RPBE//rev-vdW-DF2 run on SiHI₂(ads) on (Ni,Si)-terminated NiSi(111) with PF₃(ads) already present at 2.6 nm⁻², 1.16 nm² cell (remark: the same calculation in rev-vdW-DF2 missed its lab check on clean surfaces; an adsorbed state may be short-lived) finished: E_f [HI(g)/SiH₄(g)/H₂(g) reference] = -0.98 eV, adsorption energy difference from the bare surface (positive if weaker) = 0.69 eV
ωB97M-V/SMD//B3LYP-D4 run on H₃PO₄-mediated Y–O bond scission in the Y₂O₃ model cluster YCl₂(H₂O)-OY(OH)₂(H₂O) in water, 3 further explicit waters, etchant at 1 mol/L, a path on which the metal first binds the new group (remark: this method missed its lab check; includes the metal's uptake of water; the metal may hold too few waters; forms with a further bridge, which can be much lower, were left out) finished: third-intermediate electronic energy relative to separated reactants, before bond cleavage with a new non-water group on the metal centre = -235.1 kJ mol⁻¹, electronic energy of the fourth saddle point (Y–O dissociation step) relative to the separated-reactant asymptote = -227.6 kJ mol⁻¹